Au3PtSr4As4 in P63/mmc, No. 194 was studied in DFT-PBE, where its density equals 7.902 g/cm^3, its mean distance to the closest neighbouring atom equals 2.816 Å, its cell parameter a equals 8.899 Å, its unit-cell edge length c equals 8.800 Å, its mean Pt–neighbor distance (3 nearest neighbors) equals 2.497 Å and its mean Au–neighbor distance (3 nearest neighbors) equals 2.594 Å.
ordered Si0.5Ge2.5N4 in R-3m, No. 166 was studied in DFT-PBEsol, where its density equals 6.180 g/cm^3, its mean distance to the closest neighbouring atom equals 1.907 Å, its cell parameter a equals 5.764 Å, its unit-cell edge length c equals 14.10 Å, its mean Si–neighbor distance (4 nearest neighbors) equals 1.919 Å and its mean Ge–neighbor distance (4 nearest neighbors) equals 1.944 Å.